Computed values

crystal	system	method	remark	energy shift upon doping of the lowest component of the split valence band maximum [eV]	spectral weight of the lowest VBM-derived level [%]	doping-induced shift of the second-lowest VBM-derived level [eV]	spectral weight carried by the second-lowest component of the split valence band maximum [%]
boron-doped 4H-SiC (P6_3mc) containing 3.0×10²¹ cm⁻³ of substitutional B_Si (6.25% of that sublattice)	ordered array of neutral impurities on hexagonal (h) sites, 4 nearest-neighbor C, pure host's r2SCAN lattice, local symmetry 3m, spin-orbit coupling neglected	LAK on r2SCAN geometries	not checked against measurements; another form is close in energy, and other methods may prefer it	-0.394	12	0.327	86